Computed values

PBEsol gives InGaPSb in P2₁/m, monoclinic (same cell size and shape as InAlPSb) a softest optical mode frequency at q = 0 (negative if unstable) of 17.86 cm⁻¹.

PET-OMat-S (machine-learned potential) predicts that Cd3Ga2 in P-3m1 (on the lattice of Ag3Ga2) has a softest optical mode frequency at q = 0 (negative if unstable) of 70.82 cm⁻¹.

SevenNet-l3i5 (machine-learned potential) gives MgCdZnTeO₆ in R3, rhombohedral a softest optical mode frequency at q = 0 (negative if unstable) of 110.3 cm⁻¹.

PET-OMAD-S (machine-learned potential) predicts that InGaAl2Sb4 in P-4m2 has a softest optical mode frequency at q = 0 (negative if unstable) of 42.18 cm⁻¹.

HSE06 gives SrZrCo₂ in P4/mmm, tetragonal (remark: doubtful) a softest optical mode frequency at q = 0 (negative if unstable) of 81.64 cm⁻¹.

r2SCAN predicts that In₂Si₂S₃O₃ in P1, triclinic (-2% strain applied along the [001] axis) has a softest optical mode frequency at q = 0 (negative if unstable) of 61.75 cm⁻¹.

SevenNet-l3i5 (machine-learned potential) gives YLi₅F₈ in I4̄m2, tetragonal (same cell size and shape as LaLi₅F₈) a softest optical mode frequency at q = 0 (negative if unstable) of -79.82 cm⁻¹.

r2SCAN gives AlP (aluminum phosphide) in P4₂/mnm, tetragonal (+1.5% strain applied along the [001] axis) a softest optical mode frequency at q = 0 (negative if unstable) of 55.52 cm⁻¹, a directionally averaged lattice thermal conductivity κ_L at 300 K of 55.75 W m-1 K-1, a phonon thermal conductivity perpendicular to the c-axis at 300 K of 46.51 W m-1 K-1, a c-axis component of the lattice thermal conductivity tensor at 300 K of 74.24 W m-1 K-1 and a κ_l,avg (300 K, no isotope scattering) of 55.75 W m-1 K-1. Measurements on unstrained AlP (F-43m) find a thermal conductivity of 0.9 W/(cm K) (300 K). Measurements on unstrained AlP (sphalerite, F-43m) find a thermal conductivity of 92 W/(m K) (300 K). Measurements on unstrained AlP (zincblende, F-43m) find a thermal conductivity of 90 W/(m K) (298 K).

PBEsol gives CsK₂I₃ in P3̄m1, trigonal (same cell size and shape as RbK₂I₃) a softest optical mode frequency at q = 0 (negative if unstable) of 42.10 cm⁻¹, an average high-frequency dielectric constant of 3.030, a mean long-wavelength refractive index of 1.741 and a Δn (n_e − n_o) of 0.009.

PBEsol+D3(BJ) gives BaCaOS in P63mc a softest optical mode frequency at q = 0 (negative if unstable) of 50.78 cm⁻¹.

PBEsol predicts that AgSbF₆ (silver hexafluoroantimonate) in R3̄, rhombohedral (at a pressure of 12 GPa) (remark: doubtful) has a softest optical mode frequency at q = 0 (negative if unstable) of 65.57 cm⁻¹, an average high-frequency dielectric constant of 2.942 and a mean long-wavelength refractive index of 1.715.

PBEsol gives YNi₂GeP in I4mm, tetragonal a softest optical mode frequency at q = 0 (negative if unstable) of 116.8 cm⁻¹.

HSE06+D3(BJ) gives CdI2-type hafnium diselenide (at a pressure of 1 GPa) a softest optical mode frequency at q = 0 (negative if unstable) of 113.5 cm⁻¹.

r2SCAN predicts that Si₂Ge₃C in Imm2, orthorhombic (+0.75% [010]/[100] shear strain) has a softest optical mode frequency at q = 0 (negative if unstable) of 106.2 cm⁻¹.

PBEsol predicts that Ba2LuTaO6 in Fm-3m has a softest optical mode frequency at q = 0 (negative if unstable) of -71.76 cm⁻¹.

HSE06 predicts that Mg₄LaAg in P4/mmm, tetragonal (same cell size and shape as Mg₄ScAg) has a softest optical mode frequency at q = 0 (negative if unstable) of 76.09 cm⁻¹.

PBEsol gives Pd₅Pt in P4/mmm, tetragonal (same cell size and shape as Pd₅Ni) a softest optical mode frequency at q = 0 (negative if unstable) of 75.40 cm⁻¹.

r2SCAN gives HfO2 in Pca21 (-1% biaxial strain in the (100) plane) a softest optical mode frequency at q = 0 (negative if unstable) of 126.7 cm⁻¹, a directionally averaged lattice thermal conductivity κ_L at 300 K of 12.94 W m-1 K-1 and a κ_l,avg (300 K, no isotope scattering) of 12.99 W m-1 K-1. Measurements on unstrained HfO2 (monoclinic, P21/c) find a thermal conductivity of 1.14 W/(m K).

PET-OMAD-S (machine-learned potential) predicts that CsLiTe in P6̄m2, hexagonal has a softest optical mode frequency at q = 0 (negative if unstable) of 60.36 cm⁻¹, a directionally averaged lattice thermal conductivity κ_L at 300 K of 0.985 W m-1 K-1, a phonon thermal conductivity perpendicular to the c-axis at 300 K of 1.058 W m-1 K-1, a c-axis component of the lattice thermal conductivity tensor at 300 K of 0.841 W m-1 K-1 and a κ_l,avg (300 K, no isotope scattering) of 1.020 W m-1 K-1.

r2SCAN gives YZr₂N₃ in I4/mmm, tetragonal (-0.5% isotropic strain within the (001) plane) a softest optical mode frequency at q = 0 (negative if unstable) of 177.3 cm⁻¹.

PBEsol predicts that InGa4N2As3 in R3m (at 1.5 GPa) has a softest optical mode frequency at q = 0 (negative if unstable) of 30.27 cm⁻¹.

r2SCAN predicts that Cu2SnTe3 in Imm2 has a softest optical mode frequency at q = 0 (negative if unstable) of 47.71 cm⁻¹.

HSE06 gives Au₃Al in P4/mmm, tetragonal a softest optical mode frequency at q = 0 (negative if unstable) of 35.35 cm⁻¹.

r2SCAN+rVV10 gives SnTe (tin telluride) in Pnma, orthorhombic (-1% isotropic strain within the (100) plane) a softest optical mode frequency at q = 0 (negative if unstable) of 20.61 cm⁻¹.

PBEsol predicts that FrNa₂AsS₄ in I4̄2m, tetragonal (+2.25% isotropic strain within the (100) plane) has a softest optical mode frequency at q = 0 (negative if unstable) of 40.85 cm⁻¹, an average high-frequency dielectric constant of 3.909 and a mean long-wavelength refractive index of 1.977.

PET-OMAD-S (machine-learned potential) gives NbVInC in P3̄m1, trigonal a softest optical mode frequency at q = 0 (negative if unstable) of 66.44 cm⁻¹.

r2SCAN gives PtAuBi₃ in P2₁/m, monoclinic a softest optical mode frequency at q = 0 (negative if unstable) of 26.26 cm⁻¹.

HSE06 gives Mg₂BeZnSe₄ in I4̄2m, tetragonal a softest optical mode frequency at q = 0 (negative if unstable) of 84.65 cm⁻¹.

r2SCAN gives NbMoCN in R3m, rhombohedral a softest optical mode frequency at q = 0 (negative if unstable) of 158.5 cm⁻¹.

r2SCAN gives Si₅C in P3m1, trigonal (same cell size and shape as Ge₅C) a softest optical mode frequency at q = 0 (negative if unstable) of 120.4 cm⁻¹.

rVV10 gives CaClI in C2/m (+1.5% uniaxial strain along [001]) a softest optical mode frequency at q = 0 (negative if unstable) of 40.58 cm⁻¹.

r2SCAN predicts that Si₇C in Amm2, orthorhombic (+2.25% [100]/[001] shear strain) has a softest optical mode frequency at q = 0 (negative if unstable) of 105.4 cm⁻¹.